Computed values

According to HSEsol, Ca2MgBi2 (space group Cmc21) has a computed E_g of 0.69 eV.